Calculated properties

compound & system & functional & remark & z coordinate relative to the highest non-hydrogen atom of the slab without adsorbate [Å] \\
\hline
bare (010) β-Ga$_{2}$O$_{3}$ & O atom (bonded to C, and to Ga of the surface; O-C 1.25 Å, O-surface Ga 1.98 Å) of intact adsorbed Mo(CO)6, coverage 0.73 per nm² & r2SCAN+rVV10 & the surface is metastable, as it has a lower form & 1.2 \\